DFT results

| Formula | Space group | System | Functional | Density of states within about 0.4 eV of the Fermi level [states/eV per atom] |
|---|---|---|---|---|
| V2RhC | P63/mmc | neutral V vacancy, 32-atom cell | r2SCAN+SOC | 0.763 |